DFT results

compound; space group; case; functional; work function [eV]
Ir3Pt; P63/mmc; (0001) surface, 6.7 Å film; DFT-PBEsol; 5.70
Si₃C; -; (112̄0) thin film, t ≈ 8 Å, outermost Si atoms replaced with Ge; DFT-PBE; 4.41